Simulation summary

When TiNb2O7 (space group C2/m) is calculated with r2SCAN+U, the cell volume per atom is 13.4 Å³ per atom. We ran HSEsol on MgZnBe2Te4 (space group I-4, tetragonal) and found that its cell volume per atom is 25.9 Å³ per atom. When elpasolite Cs2NaLaF6 (space group Fm-3m, cubic) is calculated with DFT-r2SCAN, the cell volume per atom is 19.8 Å³ per atom. We ran r2SCAN+rVV10 on HgIn2SnP4 (space group P-42m) and found that its cell volume per atom is 25.3 Å³ per atom. We ran DFT-r2SCAN on NaLi2In3Rh4F24 (space group R-3, rhombohedral) and found that its cell volume per atom is 12.5 Å³ per atom. We ran r2SCAN+rVV10 on CsSnTe2 (space group P4/nmm, tetragonal) and found that its cell volume per atom is 37.2 Å³ per atom. When PbCu16Be7Ge8Te32 (space group P-4, tetragonal) is calculated with HSEsol, the cell volume per atom is 25.8 Å³ per atom. When Li4Zn3S5 (space group I-4m2, tetragonal) is calculated with DFT-r2SCAN, the cell volume per atom is 17.3 Å³ per atom. We ran r2SCAN+U on KAg23YNi7F48 (space group P-1, triclinic) and found that its cell volume per atom is 13.8 Å³ per atom. When TbYSb2 (space group R-3m, rhombohedral) is calculated with r2SCAN+rVV10, the cell volume per atom is 29.6 Å³ per atom. We ran DFT-r2SCAN on Ag2TiAl (space group P2/m, monoclinic) and found that its cell volume per atom is 16.7 Å³ per atom. We ran rev-vdW-DF2 on Bi2TeS2 (space group Pnma, orthorhombic) and found that its cell volume per atom is 28.3 Å³ per atom.